HSE06 on r2SCAN geometries predicts that an O atom (bonded to 2 In and 1 Ga at 1.80 to 2.11 Å) in amorphous InGaZnO4 of low density (5.24 g/cm³) (defect-free, quenched sample 1) (remark: such values missed their lab check; a learned potential made the glass) has a quadrupole coupling C_Q of ¹⁷O of 5.49 MHz.
DFT (r2SCAN) gives an O atom (neighbours Ga at 1.91 Å (which has 4 O), Ga at 1.91 Å (4 O), Zn at 2.01 Å (3 O), Zn at 2.14 Å (4 O); 2.68 Å from the defect) at an O vacancy holding one H (charge +1; as H on metal; the missing O was bonded to 1 Ga and 3 Zn; nearest metals Zn at 1.7 Å, Zn at 1.8 Å, Zn at 2.6 Å, Ga at 3.2 Å and Ga at 3.2 Å) in amorphous Ga-Zn oxide (Ga:Zn = 1:1) (remark: such values missed their lab check; a learned potential made the glass; includes a lasting rearrangement of the glass) a quadrupole coupling C_Q of ¹⁷O of 2.62 MHz and a field-gradient asymmetry η of 0.84.
HSE06 on r2SCAN geometries gives an O atom (bonded to 1 In, 1 Ga and 1 Zn; 3.78 Å from the defect) at an O vacancy holding one H (charge -1; as H on metal; the missing O was bonded to 2 In, 1 Ga and 1 Zn; nearest metals In at 2.1 Å, Zn at 2.1 Å, Ga at 2.1 Å, In at 2.2 Å and Zn at 3.3 Å) in In-Ga-Zn oxide (amorphous, 2:1:3 metal atomic ratio) (remark: such values missed their lab check; a learned potential made the glass; metals trap two of the electrons, and in HSE06 such forms are almost never as stable as charge +1; includes a lasting rearrangement of the glass) a quadrupole coupling C_Q of ¹⁷O of 5.32 MHz.
HSE06 on r2SCAN geometries gives an O atom (bonded to 3 In and 1 Ga at 2.02 to 2.46 Å) in amorphous In-Ga-Zn oxide (In:Ga:Zn = 2:2:1) (defect-free, quenched sample 5) (remark: such values missed their lab check; a learned potential made the glass) a quadrupole coupling C_Q of ¹⁷O of 3.09 MHz.
HSE06 on r2SCAN geometries gives an O atom (bonded to 4 In; 2.93 Å from the defect) at an O vacancy (charge 0; the missing O was bonded to 3 In and 1 Ga; nearest metals Ga at 1.8 Å, In at 1.8 Å, In at 2.2 Å, In at 2.5 Å and Ga at 3.3 Å) in amorphous In-Ga oxide (In:Ga = 1:1) (remark: such values missed their lab check; a learned potential made the glass) a quadrupole coupling C_Q of ¹⁷O of -3.12 MHz.
HSE06 on r2SCAN geometries predicts that an O atom (bonded to 2 Ga and 1 Zn at 1.82 to 2.05 Å) (the higher in coupling of 2 such) in amorphous Ga-Zn oxide (Ga:Zn = 5:1) (defect-free, quenched sample 2) (remark: such values missed their lab check; a learned potential made the glass) has a quadrupole coupling C_Q of ¹⁷O of 6.25 MHz.
HSE06 on r2SCAN geometries predicts that an O atom (bonded to 3 In and 1 Zn; 3.81 Å from the defect) at an O vacancy holding one H (charge +1; as H on metal; the missing O was bonded to 1 In, 1 Ga and 1 Zn; nearest metals Ga at 1.6 Å, In at 2.1 Å, Zn at 2.4 Å, Zn at 3.2 Å and Zn at 3.3 Å) in amorphous In-Ga-Zn oxide (In:Ga:Zn = 1:1:2) (remark: such values missed their lab check; a learned potential made the glass) has a quadrupole coupling C_Q of ¹⁷O of 2.95 MHz.
HSE06 on r2SCAN geometries predicts that an O atom (bonded to 4 Zn; 3.72 Å from the defect) at an O vacancy holding two H (charge 0; as two H on metals; the missing O was bonded to 2 In and 2 Zn; nearest metals Zn at 1.9 Å, Zn at 2.3 Å, In at 2.4 Å, In at 2.6 Å and Zn at 2.7 Å) in amorphous In-Zn oxide (In:Zn = 1:3) (remark: such values missed their lab check; a learned potential made the glass; includes a lasting rearrangement of the glass) has a quadrupole coupling C_Q of ¹⁷O of -0.49 MHz.